Compound; Symmetry; Case; Method; F LVM energy (lowest of 3 modes, fixed host) [meV]; F LVM energy (middle of 3 modes, fixed host) [meV]; Energy of the highest of the three local vibrational modes of F in a frozen host lattice [meV]
HfB2; P6/mmm; F trapped at a vacancy of Hf, F next to 6 B and 2 Hf; r2SCAN; 36; 38; 42